DFT results

When Sr on the Si site (SrSi) in 4H-carborundum (P6₃mc, no. 186) (4H structure, k site of the Si sublattice, defect charge -2, 1e20 defects per cm³, phonon-carrier scattering excluded) is calculated with r2SCAN + T-matrix and Boltzmann transport (remark: this method missed its lab check on dopants that give free carriers; the defect's scattering is probably a little low), the average inverse relaxation time for phonon-defect scattering at 2 THz (force-constant change ΔK only) is 0.87 ns⁻¹, the average inverse relaxation time for phonon-defect scattering at 3 THz (force-constant change ΔK only) is 6.5 ns⁻¹, the average inverse relaxation time for phonon-defect scattering at 4 THz (force-constant change ΔK only) is 70 ns⁻¹, the average inverse relaxation time for phonon-defect scattering at 6 THz (force-constant change ΔK only) is 170 ns⁻¹, the average inverse relaxation time for phonon-defect scattering at 8 THz (force-constant change ΔK only) is 140 ns⁻¹ and the average inverse relaxation time for phonon-defect scattering at 12 THz (force-constant change ΔK only) is 82 ns⁻¹.
When Cr on Al's site in α-Al2O3 (R-3c) (neutral, 3 unpaired electrons, 1e20 defects/cm³) is calculated with PBEsol (partly with r2SCAN force constants) + T-matrix and Boltzmann transport (remark: the same calculation in r2SCAN missed its lab check; leaves out scattering by the defect's spin or reorientation), the average inverse relaxation time for phonon-defect scattering at 2 THz (force-constant change ΔK only) is 0.062 ns⁻¹, the average inverse relaxation time for phonon-defect scattering at 3 THz (force-constant change ΔK only) is 0.32 ns⁻¹, the average inverse relaxation time for phonon-defect scattering at 4 THz (force-constant change ΔK only) is 1.0 ns⁻¹, the average inverse relaxation time for phonon-defect scattering at 6 THz (force-constant change ΔK only) is 5.2 ns⁻¹, the average inverse relaxation time for phonon-defect scattering at 8 THz (force-constant change ΔK only) is 10 ns⁻¹ and the average inverse relaxation time for phonon-defect scattering at 12 THz (force-constant change ΔK only) is 33 ns⁻¹.
When the Si interstitial (Siᵢ) in aluminium nitride (charge +2, defect conc. 1E20 cm-3, w/o free-carrier scattering) is calculated with HSE06 (partly with r2SCAN force constants) + T-matrix and Boltzmann transport (remark: the same calculation in r2SCAN missed its lab check on dopants that give free carriers; the defect's scattering is probably a little low; rough, as a distortion around the defect is nearly unstable), the average inverse relaxation time for phonon-defect scattering at 2 THz (force-constant change ΔK only) is 27 ns⁻¹, the average inverse relaxation time for phonon-defect scattering at 3 THz (force-constant change ΔK only) is 39 ns⁻¹, the average inverse relaxation time for phonon-defect scattering at 4 THz (force-constant change ΔK only) is 31 ns⁻¹, the average inverse relaxation time for phonon-defect scattering at 6 THz (force-constant change ΔK only) is 130 ns⁻¹, the average inverse relaxation time for phonon-defect scattering at 8 THz (force-constant change ΔK only) is 190 ns⁻¹ and the average inverse relaxation time for phonon-defect scattering at 12 THz (force-constant change ΔK only) is 220 ns⁻¹.
When Si on In's site in ZnInGaO4 (R3m) (ordered model, charge +1, no free-carrier scattering, 1e20 defects/cm³) is calculated with r2SCAN + T-matrix and Boltzmann transport (remark: this method missed its lab check on dopants that give free carriers; the defect's scattering is probably a little low; the real, disordered material conducts heat much less well), the average inverse relaxation time for phonon-defect scattering at 0.5 THz (force-constant change ΔK only) is 0.0066 ns⁻¹, the average inverse relaxation time for phonon-defect scattering at 1 THz (force-constant change ΔK only) is 0.10 ns⁻¹, the average inverse relaxation time for phonon-defect scattering at 1.5 THz (force-constant change ΔK only) is 0.59 ns⁻¹, the average inverse relaxation time for phonon-defect scattering at 2 THz (force-constant change ΔK only) is 1.8 ns⁻¹, the average inverse relaxation time for phonon-defect scattering at 3 THz (force-constant change ΔK only) is 39 ns⁻¹ and the average inverse relaxation time for phonon-defect scattering at 4 THz (force-constant change ΔK only) is 51 ns⁻¹.
We ran r2SCAN + T-matrix and Boltzmann transport on C on the O site (CO) in β-gallia (O site (CN = 3, incl. 2 Ga_tet), net charge +4, off-site C after relaxation, interstitial-vacancy-pair-like, excl. free-carrier scattering, defect conc. 1E20/cm3) (remark: this method missed its lab check on dopants that give free carriers; the defect's scattering is probably a little low; rough, as a distortion around the defect is nearly unstable) and found that its average inverse relaxation time for phonon-defect scattering at 1.5 THz (force-constant change ΔK only) is 97 ns⁻¹, its average inverse relaxation time for phonon-defect scattering at 2 THz (force-constant change ΔK only) is 290 ns⁻¹, its average inverse relaxation time for phonon-defect scattering at 3 THz (force-constant change ΔK only) is 310 ns⁻¹, its average inverse relaxation time for phonon-defect scattering at 4 THz (force-constant change ΔK only) is 240 ns⁻¹ and its average inverse relaxation time for phonon-defect scattering at 6 THz (force-constant change ΔK only) is 210 ns⁻¹.
We ran PBEsol (partly with r2SCAN force constants) + T-matrix and Boltzmann transport on H on the P site (HP) in indium(III) phosphide (defect charge +2, H in a relaxed off-site position, scattering by free carriers excluded, 1e20 defects per cm³) (remark: the same calculation in r2SCAN missed its lab check on dopants that give free carriers; the defect's scattering is probably a little low) and found that its average inverse relaxation time for phonon-defect scattering at 0.5 THz (force-constant change ΔK only) is 0.51 ns⁻¹, its average inverse relaxation time for phonon-defect scattering at 1 THz (force-constant change ΔK only) is 26 ns⁻¹, its average inverse relaxation time for phonon-defect scattering at 1.5 THz (force-constant change ΔK only) is 110 ns⁻¹, its average inverse relaxation time for phonon-defect scattering at 2 THz (force-constant change ΔK only) is 77 ns⁻¹ and its average inverse relaxation time for phonon-defect scattering at 3 THz (force-constant change ΔK only) is 140 ns⁻¹.
We ran HSE06 (partly with r2SCAN force constants) + T-matrix and Boltzmann transport on substitutional N (NC) in diamond (carbon) (charge-neutral paramagnetic centers with 1 unpaired electron, N_def = 1×10^20 cm^-3) (remark: the same calculation in r2SCAN missed its lab check; leaves out scattering by the defect's spin or reorientation; from a small supercell, whose images affect the defect strongly) and found that its average inverse relaxation time for phonon-defect scattering at 4 THz (force-constant change ΔK only) is 0.092 ns⁻¹, its average inverse relaxation time for phonon-defect scattering at 6 THz (force-constant change ΔK only) is 0.51 ns⁻¹, its average inverse relaxation time for phonon-defect scattering at 8 THz (force-constant change ΔK only) is 1.9 ns⁻¹, its average inverse relaxation time for phonon-defect scattering at 12 THz (force-constant change ΔK only) is 15 ns⁻¹, its average inverse relaxation time for phonon-defect scattering at 16 THz (force-constant change ΔK only) is 63 ns⁻¹ and its average inverse relaxation time for phonon-defect scattering at 24 THz (force-constant change ΔK only) is 55 ns⁻¹.
When Sb on the As site (SbAs) in gallium(III) arsenide (defect conc. 1E20/cm³, charge 0) is calculated with HSE06 (partly with r2SCAN force constants) + T-matrix and Boltzmann transport (remark: the same calculation in r2SCAN missed its lab check), the average inverse relaxation time for phonon-defect scattering at 0.5 THz (force-constant change ΔK only) is 0.0010 ns⁻¹, the average inverse relaxation time for phonon-defect scattering at 1 THz (force-constant change ΔK only) is 0.022 ns⁻¹, the average inverse relaxation time for phonon-defect scattering at 1.5 THz (force-constant change ΔK only) is 0.23 ns⁻¹, the average inverse relaxation time for phonon-defect scattering at 2 THz (force-constant change ΔK only) is 3.2 ns⁻¹, the average inverse relaxation time for phonon-defect scattering at 3 THz (force-constant change ΔK only) is 5.9 ns⁻¹ and the average inverse relaxation time for phonon-defect scattering at 4 THz (force-constant change ΔK only) is 0.30 ns⁻¹.
When B on the Mg site (BMg) in magnesia (q = 0, 1 unpaired e⁻, off-site B, n_def = 1 × 10²⁰ cm⁻³) is calculated with PBEsol (partly with r2SCAN force constants) + T-matrix and Boltzmann transport (remark: the same calculation in r2SCAN missed its lab check; leaves out scattering by the defect's spin or reorientation), the average inverse relaxation time for phonon-defect scattering at 2 THz (force-constant change ΔK only) is 0.71 ns⁻¹, the average inverse relaxation time for phonon-defect scattering at 3 THz (force-constant change ΔK only) is 3.9 ns⁻¹, the average inverse relaxation time for phonon-defect scattering at 4 THz (force-constant change ΔK only) is 15 ns⁻¹, the average inverse relaxation time for phonon-defect scattering at 6 THz (force-constant change ΔK only) is 190 ns⁻¹, the average inverse relaxation time for phonon-defect scattering at 8 THz (force-constant change ΔK only) is 150 ns⁻¹ and the average inverse relaxation time for phonon-defect scattering at 12 THz (force-constant change ΔK only) is 200 ns⁻¹.
We ran r2SCAN + T-matrix and Boltzmann transport on Sb on the B site (SbB) in cubic boron monoarsenide (F4̄3m, no. 216) (charge +2, defect conc. 1E20 cm-3, w/o free-carrier scattering) (remark: this method missed its lab check on dopants that give free carriers) and found that its average inverse relaxation time for phonon-defect scattering at 1.5 THz (force-constant change ΔK only) is 0.15 ns⁻¹, its average inverse relaxation time for phonon-defect scattering at 2 THz (force-constant change ΔK only) is 0.54 ns⁻¹, its average inverse relaxation time for phonon-defect scattering at 3 THz (force-constant change ΔK only) is 4.9 ns⁻¹, its average inverse relaxation time for phonon-defect scattering at 4 THz (force-constant change ΔK only) is 63 ns⁻¹, its average inverse relaxation time for phonon-defect scattering at 6 THz (force-constant change ΔK only) is 57 ns⁻¹ and its average inverse relaxation time for phonon-defect scattering at 8 THz (force-constant change ΔK only) is 28 ns⁻¹.